With r2SCAN, we obtain for Mn2WGe (I4/mmm) a reflectivity at 450 nm of 52 %, a reflectivity at 550 nm of 59 %, a reflectivity at 633 nm of 57 % and a reflectivity at 650 nm of 57 %. With r2SCAN + SOC, we obtain for rhombohedral KFe(CO)3(CN)3 (R-3) a spin-splitting energy ΔE (VB) of 0.00 meV, a valence-band spin-splitting strength α_v of 0.00 eV Å, a spin splitting of the conduction band of 0.00 meV and a spin-splitting coefficient α for conduction electrons of 0.00 eV Å.